Simulation summary

orthorhombic LaZn2GeC [Cmcm], -0.8% biaxial strain in the (001) plane
functional: WC
density of states N(E) averaged over approximately EF ± 0.2 eV: 0.420 states/eV per atom

cubic Cd3In [Pm-3m]
functional: HSE
density of states N(E) averaged over approximately EF ± 0.2 eV: 0.294 states/eV per atom
mean Fermi velocity ⟨vF⟩: 16.29 10⁵ m/s

tetragonal Mn3FePt4 [P4/mmm], on the lattice of Mn3FeCo4
functional: rVV10
density of states N(E) averaged over approximately EF ± 0.2 eV: 1.392 states/eV per atom
spin polarisation near the Fermi level: -38.50 %
largest single-site spin moment (m_max): 2.907 μB
magnetocrystalline anisotropy energy (positive for an easy axis): 0.023 meV per atom
Ku: 0.319 MJ/m³
element-resolved orbital moment for the most magnetic element: 0.042 μB

tetragonal Nb7Ge [I4/mmm], +3% uniaxial strain along [110]
functional: GGA-PBEsol
density of states N(E) averaged over approximately EF ± 0.2 eV: 1.092 states/eV per atom
strain energy: 5.648 meV per atom
applied uniaxial stress (σ > 0 for tension): 3.586 GPa

monoclinic Hf2VSe4Te2 [C2/m]
functional: rev-vdW-DF2
density of states N(E) averaged over approximately EF ± 0.2 eV: 0.698 states/eV per atom

SrAuAl2Ge [I4mm], at 0.5 GPa
functional: GGA-PBEsol
density of states N(E) averaged over approximately EF ± 0.2 eV: 0.249 states/eV per atom

In4Bi [P-3m1]
functional: PBEsol+D3(BJ)
density of states N(E) averaged over approximately EF ± 0.2 eV: 0.418 states/eV per atom

orthorhombic NiPt3Te4 [Fmmm]
functional: TM
density of states N(E) averaged over approximately EF ± 0.2 eV: 0.166 states/eV per atom

IrCu7 [P4/mmm], +5.4% shear strain between [100] and [001]
functional: GGA-PBEsol
density of states N(E) averaged over approximately EF ± 0.2 eV: 0.461 states/eV per atom
strain energy: 10.77 meV per atom
shear stress component: 5.459 GPa

monoclinic SrMgAg2Au3 [C2]
functional: HSE
density of states N(E) averaged over approximately EF ± 0.2 eV: 0.318 states/eV per atom

tetragonal RhPt2Cu4Ni [I4/mmm], -1% biaxial strain in the (001) plane
functional: LDA
density of states N(E) averaged over approximately EF ± 0.2 eV: 1.354 states/eV per atom

orthorhombic Nb3Ir2PdZnIn2 [Amm2]
functional: LDA
density of states N(E) averaged over approximately EF ± 0.2 eV: 0.470 states/eV per atom

tetragonal LaVGeN [P4/nmm]
functional: GGA-PBEsol
density of states N(E) averaged over approximately EF ± 0.2 eV: 0.431 states/eV per atom

rhombohedral LaCuO3 [R-3c], -1% biaxial strain in the (0001) plane
functional: v2-sregTM
density of states N(E) averaged over approximately EF ± 0.2 eV: 0.252 states/eV per atom

GeSeTe, two-dimensional (2D) nanosheet
functional: HSE12s
density of states N(E) averaged over approximately EF ± 0.2 eV: 0.335 states/eV per atom

tetragonal W5V2 [I4/mmm]
functional: MS-B86bl
density of states N(E) averaged over approximately EF ± 0.2 eV: 0.506 states/eV per atom